r2SCAN+rVV10 gives P substituting for Se (next to 3 Zr) in ZrPtSe2Te2 (space group P3m1) (1 in 8) a DOS near EF (about ±0.4 eV) of 0.181 states/eV per atom.

DFT-r2SCAN gives V6ZnHgN (space group I4/mmm) a heat of formation of -0.28 eV/atom.

DFT-HSE06 gives a Ca-for-La substitution (CaLa) (20-fold site) in LaCo4B (space group P6/mmm) (1-in-6 replacement) (remark: doubtful: it includes the strain energy of another functional's geometry) a substitution energy E_sub of -2.14 eV.

DFT (LDA) gives In8BiAs9 (space group R3m) (two widely spaced dopants) (remark: doubtful: it includes the strain energy of another functional's geometry) a defect–defect interaction energy (negative if attractive) of -0.058 eV.

r2SCAN-L predicts that a neutral Mo monovacancy (v_Mo) (next to 8 V) in V4Mo3 (space group R-3m) (28-atom cell, V-rich growth conditions) (remark: doubtful: it includes the strain energy of another functional's geometry) has a defect formation enthalpy ΔHf of 3.02 eV.

PBEsol+DMFT predicts that a (001)-oriented CoCu8 surface (space group I4/mmm) (film 3.6 angstroms in thickness) has a highest long-lived on-site d-electron moment in the paramagnetic (PM) phase of 1.783 Bohr magnetons, a largest unscreened (instantaneous) d-shell local moment of 1.899 Bohr magnetons and a quasiparticle mass renormalization of 2.148.

DFT (LDA) predicts that a (110)-oriented LaCoPdSb2 surface (space group P4/nmm) (film 9.0 angstroms in thickness) (remark: doubtful: it includes the strain energy of another functional's geometry) has a surface energy per unit area of 1.19 J m-2.

DFT (LDA) predicts that KSO4 (space group P-1) has a calculated widest DOS gap near the Fermi level EF of 3.779 eV and a calculated energy gap between occupied and unoccupied states of 3.779 eV.

DFT-PBEsol gives YAu6Al (space group C2/m) a lowest zone-center optical phonon frequency (negative if imaginary) of 52.65 cm^-1.

DFT-HSE06 predicts that a neutral In monovacancy (VIn) (next to 3 As and 1 Sb) in In4Ga3As4Sb3 (space group Cm) (supercell of 42 atoms) has a calculated energy gap between occupied and unoccupied states of 0.000 eV.

r2SCAN+rVV10 gives the (110) surface of Ti2V2Mn (space group I4/mmm) (4.3 Å film) (remark: doubtful: it includes the strain energy of another functional's geometry) a surface energy per unit area of 2.31 J m-2.

DFT-r2SCAN predicts that a (11-20)-oriented In3PSb2 surface (space group P-3m1) (film 6.0 angstroms in thickness) has a work function Φ of 4.24 eV.

MACE-MPA-0 (machine-learned potential) predicts that InGa5Bi6 (space group C2/m) has a mean atomic volume of 26.9 A^3/atom.

DFT-PBEsol gives a (010)-oriented beta-RbCO2 surface (film 5.6 angstroms in thickness) a surface energy per unit area of 1.39 J m-2.

rev-vdW-DF2 gives a Pb-for-Nb substitution (PbNb) in C15 NbCr2 (1-in-8 replacement) a DOS near EF (about ±0.4 eV) of 1.024 states/eV per atom.

DFT-r2SCAN gives a neutral Mg monovacancy (VMg) in MgY2ScC (space group P4/mmm) (supercell of 40 atoms) an average outward breathing displacement of the defect's nearest neighbours of 0.050 Å and a maximum displacement of a host atom from its unrelaxed position of 0.119 Å.